{"compound": "LaEuHf2N4", "space_group": "R-3m, No. 166", "method": "DFT-r2SCAN", "E_form [eV per atom]": -1.77}
{"compound": "Cs2Zn3Si2Se8", "space_group": "C2, No. 5", "method": "r2SCAN+rVV10", "E_form [eV per atom]": -0.86}
{"compound": "LiPrPtSn", "space_group": "Pnnm, No. 58", "method": "DFT-r2SCAN", "E_form [eV per atom]": -0.82}
{"compound": "AgFe2O4", "space_group": "P2/m, No. 10", "method": "r2SCAN+U", "E_form [eV per atom]": -1.14}
{"compound": "LaEuIr4", "space_group": "F-43m, No. 216", "method": "DFT-r2SCAN", "E_form [eV per atom]": -0.68}
{"compound": "CrNi3B5", "space_group": "Cmcm", "method": "DFT-r2SCAN", "E_form [eV per atom]": -0.28}
{"compound": "Zr8Fe4B", "space_group": "Fd-3m, No. 227", "method": "DFT-PBEsol", "E_form [eV per atom]": -0.11}
{"compound": "TiGeBr6", "space_group": "R-3, No. 148", "method": "HSE06+D3", "E_form [eV per atom]": -0.94}
{"compound": "NaV2F6", "space_group": "C2/m", "method": "DFT-r2SCAN", "E_form [eV per atom]": -3.18}
{"compound": "Mg2BeSe3", "space_group": "Cmc21, No. 36", "method": "DFT-r2SCAN", "E_form [eV per atom]": -1.26}
{"compound": "Na2CuFe2O6", "space_group": "C2", "method": "DFT-r2SCAN", "E_form [eV per atom]": -1.43}
{"compound": "cubic perovskite cesium calcium hydride", "method": "DFT-PBE", "E_form [eV per atom]": -0.39}
{"compound": "HgAl2O4", "space_group": "Fd-3m", "method": "DFT-PBE", "E_form [eV per atom]": -2.12}
{"compound": "bismuth selenochloride", "space_group": "Pnma, No. 62", "method": "DFT-PBE", "E_form [eV per atom]": -0.68}
{"compound": "Gd2Pt2Pb", "space_group": "P4/mbm, No. 127", "method": "DFT-r2SCAN", "E_form [eV per atom]": -1.09}
{"compound": "CaCdS2", "space_group": "R-3m, No. 166", "method": "r2SCAN+rVV10", "E_form [eV per atom]": -1.60}
{"compound": "La2BrCl2", "space_group": "C2/m", "method": "r2SCAN+rVV10", "E_form [eV per atom]": -2.14}
{"compound": "thallium indium disulfide", "space_group": "Cmc21, No. 36", "method": "r2SCANh", "E_form [eV per atom]": -0.71}
{"compound": "LiCaWF8", "space_group": "I-4, No. 82", "method": "r2SCAN+U", "E_form [eV per atom]": -3.27}
{"compound": "VWP2", "space_group": "P63/mmc, No. 194", "method": "DFT-r2SCAN", "E_form [eV per atom]": -0.71}
{"compound": "EuIr3P", "space_group": "I4/mmm, No. 139", "method": "DFT-r2SCAN", "E_form [eV per atom]": -0.70}
{"compound": "NaOs3O9", "space_group": "P-3m1", "method": "DFT-r2SCAN", "E_form [eV per atom]": -1.19}
{"compound": "HZO", "space_group": "P-4m2, No. 115", "method": "DFT-r2SCAN", "E_form [eV per atom]": -3.73}
{"compound": "CaCu2As2", "space_group": "I4/mmm, No. 139", "method": "r2SCAN+rVV10", "E_form [eV per atom]": -0.56}